- Sn₃GaZr₅ in P6₃/mcm, no. 193, (101̄0) face, Sn termination above Zr: DFT-r2SCAN surface energy 1.45 J/m²
- SrGeO3 in P-1, neutral Ge vacancy, site 2i at 0.0 0.5 0.75, Ge-rich: DFT-r2SCAN defect formation energy 7.48 eV
- LaVO3 in P21/c: r²SCAN+U energy of formation -3.27 eV per atom
- c-trizirconium tetranitride, Nb(Zr) center: DFT-HSE06 transition level above valence band (+1/0) 1.56 eV, transition level below conduction band (+1/0) 0.00 eV
- rock-salt tantalum monocarbide, (100) face, TaC termination above TaC: DFT-r2SCAN outer atoms move out from slab middle (Ta) -0.15 Å, outer atoms move out from slab middle (C) 0.05 Å
- Fe2AlB2 in Cmmm, (001) surface, ending in half a plane of AlB2 over 2 Fe: DFT-r2SCAN surface energy 3.21 J/m²
- Al₂CaTe₄ in P4/nbm, no. 125, Al(Te) center: r²SCAN+rVV10 with HSE06 band edges transition level above valence band (+3/+1) 0.31 eV, transition level below conduction band (+3/+1) 1.66 eV, transition level above valence band (-1/-2) 1.78 eV, transition level below conduction band (-1/-2) 0.20 eV
- zinc-blende InP in F-43m, Si on In's site next to Sn on In's site: DFT-r2SCAN binding energy (positive if they attract) (Si_In(+1) + Sn_In(+1) → Si_In–Sn_In(+2)) -0.30 eV
- NiAs-type magnesium telluride, Co(Mg) center: r²SCAN+rVV10 with HSE06 band edges zero phonon line (hole capture at charge -1) 1.09 eV, relaxation energy (hole capture at charge -1) 0.25 eV, mean phonon energy (hole capture at charge -1) 21 meV, lower bound on the Huang Rhys factor (hole capture at charge -1) 11.7, classical barrier to nonradiative capture (hole capture at charge -1) 0.69 eV, emission peak if radiative (hole capture at charge -1) 0.83 eV
- VAg₃Se₃S in R3m, no. 160, (101̄1) face, half a plane of Ag termination above 2 Se, from the bulk band edges: DFT-HSE06 ionization potential 4.72 eV
- Sc2S in P4/nmm, (100) surface, ending in half a plane of Sc2S over Sc2S: DFT-r2SCAN tensile surface stress averaged over directions 1.3 N/m
- RbNaS in P4/nmm, Na vacancy: r²SCAN+rVV10 with HSE06 band edges (remark: further charges may be stable) zero phonon line (electron capture at charge 0) 2.48 eV, relaxation energy (electron capture at charge 0) 0.52 eV, mean phonon energy (electron capture at charge 0) 22 meV, lower bound on the Huang Rhys factor (electron capture at charge 0) 23.6, classical barrier to nonradiative capture (electron capture at charge 0) 1.87 eV, emission peak if radiative (electron capture at charge 0) 1.96 eV